Calculations on a surface Al atom (bonded to F and 3 N; 1.7 Å below the adsorbate-free surface's top heavy atom) beside intact adsorbed GaMe3 on AlN(0001) surface with three F atoms per four surface Al atoms (surface coverage 1.00 nm⁻²) with PBEsol ΔSCF on r2SCAN+rVV10 geometries (remark: its lab check passed, but had no case like this; the slab has an unscreened polarization field; the slab's own field lowers the top's lines by roughly 0.55 eV against the substrate's; its calibration, in a metal, may not carry over; at best metastable, as a reacted form is lower; a bond of the surface opens) yield an Al 2p3/2 core-level binding energy (CLBE, from the surface's pre-adsorption vacuum level, aligned to one measured peak) of 79.44 eV.
With RPBE ΔSCF on r2SCAN+rVV10 geometries, we obtain for a surface Al atom (bonded to 9 Al, and to Co of the adsorbate; 0.2 Å above the adsorbate-free surface's top heavy atom; one of 3 alike) beside intact adsorbed CoCp(CO)2 on clean Al(111) (surface coverage 0.91 nm⁻²) (remark: its lab check passed, but had no case like this; partly dissociated, with a bond stretched by over 18%) an E<sub>B</sub>(Al 2p3/2) (E<sub>F</sub> = 0, calibrated to one experimental line) of 72.65 eV and a XPS chemical shift of Al 2p3/2 from the substrate component of 0.01 eV.
Calculations on an Al atom (bonded to 3 N, and to O of the surface) of intact adsorbed Al(NMe2)3 on a-HfO<sub>2</sub> functionalized with OH at 6.7 groups/nm² (surface coverage 0.84 nm⁻²) with HSE06 ΔSCF on r2SCAN+rVV10 geometries (remark: its lab check passed, but had no case like this; one small patch, and a learned potential made the glass; its calibration, in a metal, may not carry over; at best metastable, as a reacted form is lower) yield an Al 2p3/2 core-level binding energy (CLBE, from the surface's pre-adsorption vacuum level, aligned to one measured peak) of 78.09 eV.
Calculations on an Al atom (in CH6AlN2; bonded to N and C, and to 2 O of the surface) of the adsorbed product of the step O-AlMe2* + N2H4 → O-AlMe(NHNH2)* + CH4 (earlier: AlMe3 monomer binds at O-H and loses Me as CH4) on OH-terminated α-cristobalite SiO<sub>2</sub>(101) bearing 4.9 single Si–OH groups per square nanometer (surface coverage 0.61 nm⁻²) with r2SCAN ΔSCF on r2SCAN+rVV10 geometries (remark: its lab check passed, but had no case like this; its calibration, in a metal, may not carry over; the product may have lower forms) yield an Al 2p3/2 core-level binding energy (CLBE, from the surface's pre-adsorption vacuum level, aligned to one measured peak) of 79.60 eV.